Computed values

[r2SCAN+rVV10] Sn adatom on free-standing 1H-MoS2 monolayer with a θ = 21.8° 5-7 tilt GB featuring S-S bonds, at the transition state for passing through (remark: the top is a crossing of two electronic states): out-of-plane distance from the center plane of the sheet = 1.46 angstrom, Bader charge of Sn = 1.05 e, site-projected moment of Sn (Hirshfeld scheme) = 0.30 Bohr magnetons, net magnetic moment (spin) = 2 Bohr magnetons, distance of closest approach between Sn and S atoms = 2.38 angstrom, distance of closest approach between Sn and Mo atoms = 2.83 angstrom
[r2SCAN+rVV10] one Na atom on free-standing pristine graphene, at the transition state for passing through: out-of-plane distance from the center plane of the sheet = 0.10 angstrom, Bader charge of Na = 0.81 e, site-projected moment of Na (Hirshfeld scheme) = 0.05 Bohr magnetons, net magnetic moment (spin) = 1 Bohr magnetons, distance of closest approach between Na and C atoms = 2.09 angstrom, sheet deformation energy = 13.73 eV
[r2SCAN+rVV10] one Hf atom on free-standing monolayer 1H-MoSe2 with two Se vacancies, one in each face and as close as they can be, at the transition state for passing through: out-of-plane distance from the center plane of the sheet = 0.80 angstrom, Bader charge of Hf = 1.30 e, site-projected moment of Hf (Hirshfeld scheme) = 0.00 Bohr magnetons, net magnetic moment (spin) = 0 Bohr magnetons, distance of closest approach between Hf and Mo atoms = 2.58 angstrom, distance of closest approach between Hf and Se atoms = 2.68 angstrom
[r2SCAN+rVV10] one Xe atom on free-standing graphene with a six-atom hole (one ring) whose 6 rim atoms each carry one H, in its physisorption well: vertical distance from the central plane of the sheet = 2.83 angstrom, off-center distance from the middle of the defect, parallel to the surface = 0.10 angstrom, Bader charge on Xe = 0.02 e, shortest distance between the guest Xe and the H atoms of the sheet = 3.38 angstrom, maximum atomic displacement in the sheet = 0.11 angstrom, net spin moment = 0.00 Bohr magnetons
[r2SCAN+rVV10] W adatom on free-standing 1H-MoS2 monolayer with a θ = 21.8° 5-7 tilt GB featuring Mo-Mo bonds, where it lands (remark: this method missed its lab check): out-of-plane distance from the center plane of the sheet = 1.50 angstrom
[r2SCAN+rVV10] one Cs atom on free-standing monolayer 1H-WS2 with two neighbouring empty S columns, at the transition state for passing through: out-of-plane distance from the center plane of the sheet = 0.00 angstrom, Bader charge of Cs = 0.63 e, site-projected moment of Cs (Hirshfeld scheme) = 0.01 Bohr magnetons, net magnetic moment (spin) = 1 Bohr magnetons, distance of closest approach between Cs and W atoms = 2.67 angstrom, distance of closest approach between Cs and S atoms = 3.18 angstrom
[r2SCAN+rVV10] lone iridium adatom on suspended monolayer 1H-WS2 with one W vacancy and its entire first S coordination shell of six atoms also vacant, where it lands (remark: this method missed its lab check): out-of-plane distance from the center plane of the sheet = 0.01 angstrom
[r2SCAN+rVV10] single tin adatom on suspended monolayer PtS2 (1T polytype) without defects, at the transition state for passing through: out-of-plane distance from the center plane of the sheet = 0.78 angstrom, Bader charge of Sn = 1.34 e, site-projected moment of Sn (Hirshfeld scheme) = 0.00 Bohr magnetons, net magnetic moment (spin) = 0 Bohr magnetons, distance of closest approach between Sn and S atoms = 2.32 angstrom, distance of closest approach between Sn and Pt atoms = 2.50 angstrom
[r2SCAN+rVV10] one Co atom on a defect-free, freestanding hexagonal SiO2 bilayer, at the transition state for passing through: out-of-plane distance from the center plane of the sheet = 0.54 angstrom, Bader charge of Co = 0.15 e, site-projected moment of Co (Hirshfeld scheme) = 2.53 Bohr magnetons, net magnetic moment (spin) = 3 Bohr magnetons, distance of closest approach between Co and O atoms = 2.85 angstrom, distance of closest approach between Co and Si atoms = 3.12 angstrom
[r2SCAN+rVV10] Pt adatom on free-standing 1H-MoS2 monolayer with a θ = 21.8° 5-7 tilt GB featuring S-S bonds, at its deepest site: out-of-plane distance from the center plane of the sheet = 0.00 angstrom, Bader charge of Pt = -0.09 e, site-projected moment of Pt (Hirshfeld scheme) = 0.00 Bohr magnetons, net magnetic moment (spin) = 0 Bohr magnetons, distance of closest approach between Pt and S atoms = 2.29 angstrom, distance of closest approach between Pt and Mo atoms = 2.71 angstrom
[rev-vdW-DF2] single Sb atom on free-standing ML 1H-NbS2 with one empty S column, at the transition state for passing through: out-of-plane distance from the center plane of the sheet = 0.25 angstrom, Bader charge of Sb = -0.39 e, site-projected moment of Sb (Hirshfeld scheme) = 0.00 Bohr magnetons, net magnetic moment (spin) = 0 Bohr magnetons, distance of closest approach between Sb and Nb atoms = 2.60 angstrom, sheet deformation energy = 2.27 eV
[r2SCAN+rVV10] one W atom on defect-free freestanding single-layer InSe, at the transition state for passing through: out-of-plane distance from the center plane of the sheet = 3.85 angstrom, Bader charge of W = 0.44 e, site-projected moment of W (Hirshfeld scheme) = 4.19 Bohr magnetons, net magnetic moment (spin) = 6 Bohr magnetons, distance of closest approach between W and Se atoms = 2.61 angstrom, distance of closest approach between W and In atoms = 3.04 angstrom
[r2SCAN+rVV10] one Cr atom on a free-standing 1H-MoS2 monolayer with an S tetravacancy, two adjacent sites vacant in both the top and bottom faces, where it lands (remark: this method missed its lab check): out-of-plane distance from the center plane of the sheet = 2.07 angstrom
[r2SCAN+rVV10] one Rh atom on free-standing pristine monolayer 1T-TiS2, where it lands (remark: this method missed its lab check): out-of-plane distance from the center plane of the sheet = 1.98 angstrom
[r2SCAN+rVV10] one Cu adatom on free-standing 1L 1H-MoS2 with one substitutional Re (Re_Mo), at the transition state for passing through: out-of-plane distance from the center plane of the sheet = 0.00 angstrom, Bader charge of Cu = 0.32 e, site-projected moment of Cu (Hirshfeld scheme) = 0.00 Bohr magnetons, net magnetic moment (spin) = 0 Bohr magnetons, distance of closest approach between Cu and Re atoms = 2.23 angstrom, distance of closest approach between Cu and Mo atoms = 2.25 angstrom
[r2SCAN+rVV10] single vanadium adatom on suspended monolayer HfS2 (1T polytype) without defects, at the transition state for passing through (remark: the saddle is unconfirmed; an electronic state is unsure): out-of-plane distance from the center plane of the sheet = 0.09 angstrom, Bader charge of V = 1.04 e, site-projected moment of V (Hirshfeld scheme) = 1.77 Bohr magnetons, net magnetic moment (spin) = 3 Bohr magnetons, distance of closest approach between V and S atoms = 2.42 angstrom, distance of closest approach between V and Hf atoms = 2.57 angstrom